Relaxed structures from a DFT study of these cases:
- the Mo-Mo pair (Mo on Cu's site) in Cu (Fm-3m); 108-site supercell
- Mo on Cu's site in Cu (Fm-3m); 108-site supercell

They can include metastable forms, forms that only their symmetry keeps from distorting, and reference structures, such as a clean host or a free molecule. Many lattices were held, and may come from another functional. Learned potentials proposed many of the starting structures, and made any amorphous part.

A supercell with Mo in place of Cu and Mo in place of Cu (106 Cu and 2 Mo atoms), relaxed in r2SCAN:
108
Lattice="0 0 10.7158 10.7158 0 0 0 10.7158 0" pbc="T T T"
Cu 0.045 0.042 0
Cu 3.568 0 0
Cu 1.802 1.806 0
Cu 5.326 1.818 0
Cu 8.972 1.831 0
Cu 0.02 3.588 0
Cu 3.562 3.582 0
Cu 7.144 3.576 0
Cu 1.796 5.348 0
Cu 5.338 5.342 0
Cu 8.93 5.354 0
Cu 0.032 7.112 0
Cu 3.556 7.124 0
Cu 7.102 7.099 0
Cu 1.79 8.93 0
Cu 5.313 8.888 0
Mo 8.875 8.985 0
Mo 7.199 10.661 0
Cu 1.797 0.009 1.797
Cu 0.03 1.816 1.808
Cu 3.566 1.795 1.793
Cu 7.145 1.822 1.82
Cu 1.795 3.581 1.795
Cu 5.349 3.578 1.793
Cu 8.938 3.583 1.797
Cu 3.563 5.349 1.795
Cu 7.135 5.347 1.797
Cu 0.009 5.352 1.793
Cu 1.792 7.135 1.793
Cu 5.327 7.113 1.808
Cu 8.928 7.107 1.82
Cu 0.036 8.931 1.82
Cu 3.561 8.921 1.797
Cu 5.322 10.714 1.82
Cu 8.991 0.062 1.891
Cu 7.082 8.868 1.891
Cu 0.031 0.011 3.61
Cu 3.557 0.006 3.59
Cu 7.132 0.012 3.581
Cu 1.798 1.799 3.582
Cu 5.345 1.799 3.575
Cu 8.941 1.817 3.61
Cu 0.013 3.584 3.582
Cu 3.568 3.575 3.577
Cu 7.138 3.587 3.59
Cu 5.345 5.346 3.582
Cu 8.936 5.343 3.59
Cu 1.789 5.354 3.577
Cu 0.013 7.131 3.575
Cu 3.56 7.131 3.582
Cu 7.133 7.113 3.61
Cu 1.801 8.923 3.59
Cu 5.327 8.919 3.61
Cu 8.942 8.918 3.581
Cu 1.795 0.005 5.358
Cu 5.349 0.009 5.358
Cu 8.93 0 5.358
Cu 0.018 1.804 5.358
Cu 3.573 1.795 5.358
Cu 7.135 1.795 5.358
Cu 1.792 3.578 5.358
Cu 5.349 3.571 5.358
Cu 8.935 3.581 5.358
Cu 7.139 5.349 5.358
Cu 0.009 5.359 5.358
Cu 3.565 5.351 5.358
Cu 1.785 7.135 5.358
Cu 5.34 7.126 5.358
Cu 8.939 7.135 5.358
Cu 0.009 8.921 5.358
Cu 3.563 8.925 5.358
Cu 7.144 8.93 5.358
Cu 0.031 0.011 7.106
Cu 3.557 0.006 7.126
Cu 7.132 0.012 7.135
Cu 1.798 1.799 7.133
Cu 5.345 1.799 7.141
Cu 8.941 1.817 7.106
Cu 0.013 3.584 7.133
Cu 3.568 3.575 7.139
Cu 7.138 3.587 7.126
Cu 5.345 5.346 7.133
Cu 8.936 5.343 7.126
Cu 1.789 5.354 7.139
Cu 0.013 7.131 7.141
Cu 3.56 7.131 7.133
Cu 7.133 7.113 7.106
Cu 1.801 8.923 7.126
Cu 5.327 8.919 7.106
Cu 8.942 8.918 7.135
Cu 8.991 0.062 8.825
Cu 7.082 8.868 8.825
Cu 1.797 0.009 8.919
Cu 0.03 1.816 8.908
Cu 3.566 1.795 8.923
Cu 7.145 1.822 8.895
Cu 1.795 3.581 8.921
Cu 5.349 3.578 8.923
Cu 8.938 3.583 8.919
Cu 3.563 5.349 8.921
Cu 7.135 5.347 8.919
Cu 0.009 5.352 8.923
Cu 1.792 7.135 8.923
Cu 5.327 7.113 8.908
Cu 8.928 7.107 8.895
Cu 0.036 8.931 8.895
Cu 3.561 8.921 8.919
Cu 5.322 10.714 8.895

A supercell with Mo in place of Cu and Mo in place of Cu (106 Cu and 2 Mo atoms), relaxed in r2SCAN:
108
Lattice="0 0 10.7158 10.7158 0 0 0 10.7158 0" pbc="T T T"
Cu 0 0 0
Mo 3.532 0 0
Mo 7.184 0 0
Cu 1.743 1.826 0
Cu 5.358 1.836 0
Cu 8.973 1.826 0
Cu 0 3.61 0
Cu 3.563 3.583 0
Cu 7.153 3.583 0
Cu 1.792 5.358 0
Cu 5.358 5.358 0
Cu 8.924 5.358 0
Cu 0 7.106 0
Cu 3.563 7.133 0
Cu 7.153 7.133 0
Cu 1.743 8.89 0
Cu 5.358 8.88 0
Cu 8.973 8.89 0
Cu 1.743 0 1.826
Cu 5.358 0 1.836
Cu 8.973 0 1.826
Cu 0 1.804 1.804
Cu 3.551 1.825 1.825
Cu 7.165 1.825 1.825
Cu 1.775 3.59 1.799
Cu 5.358 3.586 1.799
Cu 8.941 3.59 1.799
Cu 0 5.358 1.799
Cu 3.57 5.358 1.79
Cu 7.145 5.358 1.79
Cu 1.775 7.126 1.799
Cu 5.358 7.129 1.799
Cu 8.941 7.126 1.799
Cu 0 8.912 1.804
Cu 3.551 8.891 1.825
Cu 7.165 8.891 1.825
Cu 0 0 3.61
Cu 3.563 0 3.583
Cu 7.153 0 3.583
Cu 1.775 1.799 3.59
Cu 5.358 1.799 3.586
Cu 8.941 1.799 3.59
Cu 0 3.583 3.583
Cu 3.57 3.588 3.588
Cu 7.145 3.588 3.588
Cu 1.785 5.358 3.581
Cu 5.358 5.358 3.58
Cu 8.931 5.358 3.581
Cu 0 7.133 3.583
Cu 3.57 7.128 3.588
Cu 7.145 7.128 3.588
Cu 1.775 8.917 3.59
Cu 5.358 8.917 3.586
Cu 8.941 8.917 3.59
Cu 1.792 0 5.358
Cu 5.358 0 5.358
Cu 8.924 0 5.358
Cu 0 1.799 5.358
Cu 3.57 1.79 5.358
Cu 7.145 1.79 5.358
Cu 1.785 3.581 5.358
Cu 5.358 3.58 5.358
Cu 8.931 3.581 5.358
Cu 0 5.358 5.358
Cu 3.571 5.358 5.358
Cu 7.145 5.358 5.358
Cu 1.785 7.135 5.358
Cu 5.358 7.136 5.358
Cu 8.931 7.135 5.358
Cu 0 8.917 5.358
Cu 3.57 8.926 5.358
Cu 7.145 8.926 5.358
Cu 0 0 7.106
Cu 3.563 0 7.133
Cu 7.153 0 7.133
Cu 1.775 1.799 7.126
Cu 5.358 1.799 7.129
Cu 8.941 1.799 7.126
Cu 0 3.583 7.133
Cu 3.57 3.588 7.128
Cu 7.145 3.588 7.128
Cu 1.785 5.358 7.135
Cu 5.358 5.358 7.136
Cu 8.931 5.358 7.135
Cu 0 7.133 7.133
Cu 3.57 7.128 7.128
Cu 7.145 7.128 7.128
Cu 1.775 8.917 7.126
Cu 5.358 8.917 7.129
Cu 8.941 8.917 7.126
Cu 1.743 0 8.89
Cu 5.358 0 8.88
Cu 8.973 0 8.89
Cu 0 1.804 8.912
Cu 3.551 1.825 8.891
Cu 7.165 1.825 8.891
Cu 1.775 3.59 8.917
Cu 5.358 3.586 8.917
Cu 8.941 3.59 8.917
Cu 0 5.358 8.917
Cu 3.57 5.358 8.926
Cu 7.145 5.358 8.926
Cu 1.775 7.126 8.917
Cu 5.358 7.129 8.917
Cu 8.941 7.126 8.917
Cu 0 8.912 8.912
Cu 3.551 8.891 8.891
Cu 7.165 8.891 8.891

A supercell with Mo in place of Cu and Mo in place of Cu (106 Cu and 2 Mo atoms), relaxed in r2SCAN:
108
Lattice="0 0 10.7158 10.7158 0 0 0 10.7158 0" pbc="T T T"
Cu 1.801 1.789 0.015
Cu 5.319 1.819 0.006
Cu 8.966 1.822 0.007
Cu 0.022 3.594 0.01
Cu 3.558 3.59 0.006
Cu 7.137 3.584 0.011
Cu 1.79 5.362 0.005
Cu 5.35 5.362 0.005
Cu 8.933 5.373 0.015
Cu 0.018 7.13 0.006
Cu 3.557 7.129 0.004
Cu 7.138 7.138 0.006
Cu 1.79 8.922 0.005
Cu 5.32 8.892 0.005
Cu 8.963 8.891 0.006
Cu 0.012 10.709 0.011
Cu 3.567 10.71 0.006
Mo 7.133 10.705 0.009
Cu 0.015 1.796 1.797
Cu 3.565 1.794 1.791
Cu 7.141 1.818 1.818
Cu 1.792 3.583 1.791
Cu 5.344 3.59 1.796
Cu 8.94 3.587 1.797
Cu 0.011 5.364 1.791
Cu 3.566 5.362 1.791
Cu 7.138 5.364 1.789
Cu 1.79 7.138 1.791
Cu 5.344 7.132 1.795
Cu 8.938 7.137 1.791
Cu 0.018 8.916 1.796
Cu 3.56 8.916 1.795
Cu 7.138 8.888 1.821
Cu 1.792 10.71 1.789
Cu 5.316 10.71 1.821
Cu 8.961 10.713 1.818
Cu 1.804 1.791 3.561
Cu 5.335 1.795 3.569
Cu 8.939 1.796 3.582
Cu 0.015 3.587 3.565
Cu 3.567 3.582 3.571
Cu 7.135 3.594 3.575
Cu 1.791 5.363 3.57
Cu 5.347 5.363 3.573
Cu 8.935 5.376 3.561
Cu 0.01 7.139 3.571
Cu 3.567 7.139 3.574
Cu 7.139 7.126 3.583
Cu 1.791 8.919 3.573
Cu 5.343 8.915 3.579
Cu 8.939 8.907 3.569
Cu 0.023 10.707 3.575
Cu 3.554 10.711 3.583
Cu 7.134 10.706 3.562
Cu 0.042 1.792 5.323
Cu 7.112 1.789 5.326
Cu 1.798 3.586 5.348
Cu 5.34 3.586 5.348
Cu 8.936 3.614 5.323
Cu 0.014 5.37 5.348
Cu 0.014 8.912 5.348
Cu 7.134 8.914 5.347
Cu 5.343 10.706 5.347
Cu 8.933 10.684 5.326
Cu 3.565 1.792 5.355
Cu 3.567 5.364 5.353
Cu 7.136 5.364 5.353
Cu 1.792 7.139 5.353
Cu 5.347 7.138 5.353
Cu 8.936 7.137 5.355
Cu 3.566 8.919 5.353
Cu 1.792 10.708 5.353
Cu 1.791 1.791 7.138
Cu 5.346 1.793 7.133
Mo 8.941 1.797 7.134
Cu 0.038 3.61 7.138
Cu 3.568 3.58 7.139
Cu 7.111 3.61 7.138
Cu 1.801 5.373 7.139
Cu 5.34 5.372 7.138
Cu 8.935 5.363 7.138
Cu 0.008 7.14 7.139
Cu 3.568 7.14 7.139
Cu 7.14 7.129 7.129
Cu 1.8 8.912 7.138
Cu 5.336 8.908 7.134
Cu 8.937 8.918 7.133
Cu 0.038 10.683 7.138
Cu 3.557 10.712 7.129
Cu 7.108 10.68 7.137
Cu 3.56 1.797 8.923
Cu 7.116 1.814 8.93
Cu 1.799 3.588 8.934
Cu 5.335 3.595 8.93
Cu 0.016 5.371 8.934
Cu 3.566 5.364 8.93
Cu 7.133 5.369 8.937
Cu 1.792 7.138 8.93
Cu 5.342 7.131 8.926
Cu 8.94 7.132 8.923
Cu 0.023 8.907 8.93
Cu 3.559 8.914 8.926
Cu 7.133 8.883 8.907
Cu 1.798 10.705 8.937
Cu 5.311 10.705 8.907
Cu 8.958 10.688 8.93
Cu 0.047 1.797 8.953
Cu 8.941 3.619 8.953
